Calculated properties

* amorphous InGaZnO4 with a low mass density of 4.75 g cm⁻³, O atom (bonded to 3 Ga and 1 Zn at 1.93 to 2.10 Å), defect-free, melt-quenched sample 2: r²SCAN (remark: such values missed their lab check; a learned potential made the glass; the sign means little, as η is near 1) NQCC C_Q for ¹⁷O -1.60 MHz, η_Q 0.91
* tetragonal (P42/nmc) ZrO2 with Ti on 9.38% of the cation sites, stress-free, one quasi-random Zr29Ti3O64 cell: r²SCAN+rVV10 mass density ρ 5.912 g/cm³